When Al2Co3Ir2Ti in P-4m2, No. 115 is calculated with DFT-r2SCAN, the average volume of titanium atoms by Bader partitioning is 8.6 Å3, the average volume of cobalt atoms by Bader partitioning is 12.3 Å3, the average volume of iridium atoms by Bader partitioning is 23.9 Å3 and the average volume of aluminum atoms by Bader partitioning is 5.1 Å3.

When InPt3Si4Y2 in P-4m2, No. 115 is calculated with DFT-r2SCAN, the ε″ (interband, 0.5 eV) is 51, the ε″ (interband, 0.75 eV) is 25, the ε″ (interband, 1 eV) is 20, the ε″ (interband, 1.25 eV) is 15, the ε″ (interband, 1.5 eV) is 14 and the ε″ (interband, 2 eV) is 15.

We ran DFT-r2SCAN on AcB3O6 in Ibam, No. 72 and found that its electron density-of-states effective mass is 0.57 mₑ, its effective density of states at the conduction band edge at room temperature is 1.1e+19 cm^-3, its energy separation between the two lowest conduction bands is 1.00 eV, its effective mass of a hole (m*_h) is 2.3 mₑ, its hole density-of-states effective mass is 6.4 mₑ and its valence band effective density of states N_v at room temperature is 4.1e+20 cm^-3.

We ran DFT-r2SCAN on ordered PdSn0.25Si0.75 in Pm, No. 6 and found that its theoretical band-gap energy is 0.00 eV.

We ran DFT-r2SCAN on Ag2CuZn8 in C2/m, No. 12 and found that its average volume of copper atoms by Bader partitioning is 13.5 Å3, its average volume of silver atoms by Bader partitioning is 17.5 Å3 and its average volume of zinc atoms by Bader partitioning is 13.5 Å3.

When CGaMoNb in P-3m1, No. 164 is calculated with DFT-r2SCAN, the incompressibility is 196 GPa.

When GaPt4Y2Zn3 in P-4m2, No. 115 is calculated with DFT-r2SCAN, the unscreened Drude ħω_p is 4.96 eV, the lowest unscreened intraband plasma energy over electric-field directions is 4.51 eV, the lowest plasmon energy is 13.34 eV, the plasmonic quality factor −ε_1/ε_2 at 633 nm is 0.65, the opaque-surface solar absorptance α_sol is 35 % and the light transmittance τ_v of a 10 nm layer is 34 %.

We ran DFT-r2SCAN on RhSn2Zr6 in P-62m, No. 189 and found that its ε″ (interband, 0.5 eV) is 42, its ε″ (interband, 0.75 eV) is 31, its ε″ (interband, 1 eV) is 28, its ε″ (interband, 1.25 eV) is 28, its ε″ (interband, 1.5 eV) is 26 and its ε″ (interband, 2 eV) is 19.

We ran r²SCAN+rVV10 on NaPa2Te6Tl3 in C2/m, No. 12 and found that its effective mass of electrons is 3.20 mₑ.

We ran DFT-r2SCAN on LaCuAsP in I4/mmm and found that its unscreened Drude ħω_p is 4.96 eV, its lowest unscreened intraband plasma energy over electric-field directions is 0.88 eV, its lowest plasmon energy is 15.14 eV, its opaque-surface solar absorptance α_sol is 48 %, its light transmittance τ_v of a 10 nm layer is 37 % and its width of the hyperbolic frequency range is 0.93 eV.

When BaSr5Te6 in C2/m is calculated with r²SCAN+rVV10, the effective mass of electrons is 0.37 mₑ.

We ran DFT-r2SCAN on Ni2RhTi3 in P4/mmm, No. 123 and found that its first-neighbor distance r(Ti–Ni) is 2.50 Å and its first-neighbor distance r(Ti–Rh) is 2.67 Å.

When Ge4PrRh6 in P-6m2, No. 187 is calculated with DFT-r2SCAN, the first-neighbor distance r(Rh–Ge) is 2.48 Å and the first-neighbor distance r(Pr–Ge) is 3.14 Å.

We ran DFT-r2SCAN on CaPdPtSc in F-43m, No. 216 and found that its electronic density of states N(E_F) with SO coupling is 0.54 per eV per atom.

When Br3KTi in P1, No. 1 is calculated with r²SCAN+U+rVV10, the average volume of potassium atoms by Bader partitioning is 23.0 Å3, the average volume of titanium atoms by Bader partitioning is 12.4 Å3 and the average volume of bromine atoms by Bader partitioning is 38.5 Å3.

When B5Ca2 in C2/c, No. 15 is calculated with DFT-r2SCAN, the mean atomic volume is 13.1 Å³ per atom.